First-principles data

SrSn3Se4 [R-3m] by optB86b-vdW -> density 5.58 g/cm^3, ΔE vs. competing phases 30 meV/atom
CsNdCdTe3 [No. 63] by DFT-r2SCAN -> density 5.35 g/cm^3, ΔE vs. competing phases -19 meV/atom; vs measured: density 5.596 g/cm³ (orthorhombic, X-ray density)
Cs2Ag2ZrSe4 [No. 132] by r2SCAN+rVV10 -> density 5.25 g/cm^3, ΔE vs. competing phases -11 meV/atom, cohesive energy 3.90 eV atom⁻¹
NaNiCo3O8 [No. 12] by r2SCAN+U -> density 4.22 g/cm^3, ΔE vs. competing phases 51 meV/atom
Sr2PdHg [No. 11] by r2SCAN+rVV10 -> density 6.71 g/cm^3, ΔE vs. competing phases 4 meV/atom, cohesive energy 2.84 eV atom⁻¹, DOS at the Fermi level 0.65 per eV per atom
tetragonal BiOBr [No. 129] by rev-vdW-DF2 -> density 7.94 g/cm^3, ΔE vs. competing phases -89 meV/atom; vs measured: density 8.08 g/cm³ (tetragonal, 298 K)
Cs2AuHg [No. 38] by DFT-r2SCAN -> density 6.18 g/cm^3, ΔE vs. competing phases -6 meV/atom, cohesive energy 1.63 eV atom⁻¹, DOS at the Fermi level 0.56 per eV per atom
Ca2PrRh [No. 63] by DFT-r2SCAN -> density 4.36 g/cm^3, ΔE vs. competing phases 10 meV/atom, DOS at the Fermi level 0.47 per eV per atom
Zr2GeTe [No. 194] by DFT-r2SCAN -> density 7.00 g/cm^3, ΔE vs. competing phases -22 meV/atom, cohesive energy 5.40 eV atom⁻¹, DOS at the Fermi level 0.29 per eV per atom
spinel Y2CdSe4 [Fd-3m] by r2SCAN+rVV10 -> density 5.05 g/cm^3, ΔE vs. competing phases 3 meV/atom, cohesive energy 4.74 eV atom⁻¹
Mg2Ge3O8 [No. 12] by DFT-r2SCAN -> density 4.87 g/cm^3, ΔE vs. competing phases 32 meV/atom, cohesive energy 5.07 eV atom⁻¹
Fe2Al [P-3m1] by DFT-r2SCAN -> density 6.23 g/cm^3, ΔE vs. competing phases -23 meV/atom, cohesive energy 4.53 eV atom⁻¹, DOS at the Fermi level 0.37 per eV per atom